Simulation summary

Within HISS, SiB (R3m) (on the lattice of AlB) is found to have a DOS within ~0.2 eV of E_F of 0.221 states/eV per atom and a ⟨v_F⟩ of 14.05 10⁵ m/s.

Within optB88-vdW, W (Pm-3n) (-0.5% uniaxial strain along [110]) is found to have a DOS within ~0.2 eV of E_F of 0.318 states/eV per atom.

Within DFT-PBEsol, LaSc₂In₃ (P4/mmm, #123) is found to have a DOS within ~0.2 eV of E_F of 0.639 states/eV per atom, a Voigt–Reuss–Hill shear modulus of 27.53 GPa, a polycrystalline Young's modulus (Hill) of 72.46 GPa, an elastic modulus C11 of 73.78 GPa, an elastic modulus C12 of 60.90 GPa and an elastic modulus C13 of 58.15 GPa.

Within DFT-HSE06, La₂Ge₂Se (R3̄m, #166) (at 8 GPa) is found to have a DOS within ~0.2 eV of E_F of 0.234 states/eV per atom.

Within HSEsol, TiPd₅Si₄ (P4/mmm, #123) (using the TiRu₅Si₄ cell parameters) is found to have a DOS within ~0.2 eV of E_F of 0.303 states/eV per atom, a spin polarisation of the electronic states near the Fermi level of -0.75 % and a maximum local spin moment of 0.738 Bohr magnetons.

Within DFT-r2SCAN, Sb₃Ga₂N₄As (R3m, #160) is found to have a DOS within ~0.2 eV of E_F of 0.238 states/eV per atom.

Within DFT-r2SCAN, TaMoGe2Si2 (Amm2) is found to have a DOS within ~0.2 eV of E_F of 0.263 states/eV per atom, a Drude plasma energy ħω_p averaged over directions of 4.188 eV and an orientation-averaged ρλ product of 17.58 10⁻¹⁶ Ω m².

CdLa₃O (Pm3̄m, #221) (uniaxial ε_[110] = +2%, ε_⊥ = 0) was studied in HSE12s (remark: doubtful), where its DOS within ~0.2 eV of E_F equals 0.578 states/eV per atom.

Within DFT-PBEsol, Hf₂RuAu (Fm3̄m, #225) (using the Hf₂RuCu cell parameters) is found to have a DOS within ~0.2 eV of E_F of 0.718 states/eV per atom and a ⟨v_F⟩ of 5.300 10⁵ m/s.

V₈Rh (I4/mmm, #139) (+1.2% uniaxial deformation along [001]) was studied in DFT-PBEsol, where its DOS within ~0.2 eV of E_F equals 1.096 states/eV per atom, its energy relative to the unstrained structure equals 1.053 meV atom⁻¹ and its uniaxial normal stress (compression negative) equals 2.587 GPa.

Within rev-vdW-DF2, La₂Rh₄CoNiB₂ (I4/mmm, #139) is found to have a DOS within ~0.2 eV of E_F of 0.396 states/eV per atom, a spin polarisation of the electronic states near the Fermi level of -41.07 % and a maximum local spin moment of 0.483 Bohr magnetons.

InAl₃BSb₅ (R3m, #160) was studied in DFT-r2SCAN, where its DOS within ~0.2 eV of E_F equals 0.033 states/eV per atom.

Within MS1, Ti₂CSb (R3̄m, #166) is found to have a DOS within ~0.2 eV of E_F of 0.818 states/eV per atom and a ⟨v_F⟩ of 4.023 10⁵ m/s.

Within DFT-PBEsol, ZnRh₂In (Fm3̄m, #225) (using the FeRh₂In cell parameters) is found to have a DOS within ~0.2 eV of E_F of 0.318 states/eV per atom and a ⟨v_F⟩ of 6.752 10⁵ m/s.

Ca₂NiPtN (P4/mmm, #123) was studied in DFT-r2SCAN, where its DOS within ~0.2 eV of E_F equals 0.378 states/eV per atom, its Voigt–Reuss–Hill shear modulus equals 50.58 GPa, its polycrystalline Young's modulus (Hill) equals 128.8 GPa, its elastic modulus C11 equals 153.8 GPa, its elastic modulus C12 equals 40.45 GPa and its elastic modulus C13 equals 48.85 GPa.

V₃Ge₂Sn (Imm2, #44) was studied in DFT-PBEsol (remark: doubtful: it relaxed to a cell whose proportions differ from the given one's by over 8%), where its DOS within ~0.2 eV of E_F equals 1.013 states/eV per atom, its spin polarisation of the electronic states near the Fermi level equals 7.16 % and its maximum local spin moment equals 1.001 Bohr magnetons.

RuRh (Pmmn, #59) (using the RuPt cell parameters) was studied in HISS, where its DOS within ~0.2 eV of E_F equals 0.809 states/eV per atom and its ⟨v_F⟩ equals 5.939 10⁵ m/s.

Ti₃Te (Pm3̄m, #221) was studied in DFT-HSE06, where its DOS within ~0.2 eV of E_F equals 0.861 states/eV per atom and its ⟨v_F⟩ equals 2.901 10⁵ m/s.

SrLaAuGa (F4̄3m, #216) (using the CaLaAuGa cell parameters) was studied in SCAN, where its DOS within ~0.2 eV of E_F equals 0.615 states/eV per atom and its ⟨v_F⟩ equals 5.278 10⁵ m/s.

Within WC, PdAuAgSn₂ (P3m1, #156) is found to have a DOS within ~0.2 eV of E_F of 0.327 states/eV per atom.

NbRuAl (P-6m2) was studied in rMS-RPBEl, where its DOS within ~0.2 eV of E_F equals 0.849 states/eV per atom and its ⟨v_F⟩ equals 4.005 10⁵ m/s.

Within WC+SOC, WC-type MoC (+2% (0001) biaxial strain, out-of-plane dimension fixed) is found to have a DOS within ~0.2 eV of E_F of 0.229 states/eV per atom and a ⟨v_F⟩ of 5.399 10⁵ m/s.

Ti₃TaAl₂C₂ (P3m1, #156) was studied in DFT-r2SCAN, where its DOS within ~0.2 eV of E_F equals 0.348 states/eV per atom.

Within WC, MgCdSe₂ (P4/mmm, #123) is found to have a DOS within ~0.2 eV of E_F of 0.161 states/eV per atom and a ⟨v_F⟩ of 3.153 10⁵ m/s.

Within optB86b-vdW, Ba₂YZrO₆ (C2/m, #12) (-1.2% isotropic strain within the (001) plane) is found to have a DOS within ~0.2 eV of E_F of 1.054 states/eV per atom.

Within HSEsol, CrB-type TaB (+1.6% isotropic strain within the (001) plane) is found to have a DOS within ~0.2 eV of E_F of 0.193 states/eV per atom, a ⟨v_F⟩ of 7.194 10⁵ m/s, an energy relative to the unstrained structure of 11.22 meV atom⁻¹ and an average in-plane stress (tensile positive) of 9.898 GPa.

ZrNbMoCu (F4̄3m, #216) was studied in DFT-HSE06, where its DOS within ~0.2 eV of E_F equals 0.737 states/eV per atom, its ⟨v_F⟩ equals 4.406 10⁵ m/s, its Voigt–Reuss–Hill shear modulus equals 42.89 GPa, its polycrystalline Young's modulus (Hill) equals 118.6 GPa, its elastic modulus C11 equals 223.8 GPa and its elastic modulus C12 equals 141.6 GPa.

Nb3Rh (Pm-3n) (+1.5% biaxial strain in the (001) plane) was studied in HSE12+SOC, where its DOS within ~0.2 eV of E_F equals 0.336 states/eV per atom, its energy relative to the unstrained structure equals 11.17 meV atom⁻¹ and its average in-plane stress (tensile positive) equals 6.915 GPa.

ScIrGa5 (P4/mmm) was studied in HISS, where its DOS within ~0.2 eV of E_F equals 0.226 states/eV per atom.

Within LAK, Mn₅Ni (P6̄2m, #189) is found to have a DOS within ~0.2 eV of E_F of 1.226 states/eV per atom.

Within DFT-PBEsol, HfGe₂ (Fddd, #70) is found to have a DOS within ~0.2 eV of E_F of 0.339 states/eV per atom, a Drude plasma energy ħω_p averaged over directions of 5.820 eV and an orientation-averaged ρλ product of 12.48 10⁻¹⁶ Ω m².

Within AM05, TiHg (P4/nmm) (remark: doubtful) is found to have a DOS within ~0.2 eV of E_F of 0.810 states/eV per atom and a ⟨v_F⟩ of 3.440 10⁵ m/s.